Simulation summary

According to r²SCAN+U shifted to the HSE06 gap, Co(BF₄)F [C2/c, #15] has a refractive index at 589 nm normal to the bc plane of 1.38, an index of refraction for b-polarized light (589 nm) of 1.38 and a refractive index nc at 589 nm of 1.41. At the r²SCAN+rVV10 shifted to the HSE06 gap level, Cs₂Cu₂ZrSe₄ [C222, #21] shows an index of refraction for a-polarized light (589 nm) of 2.56, an index of refraction for b-polarized light (589 nm) of 2.38 and a refractive index nc at 589 nm of 2.56.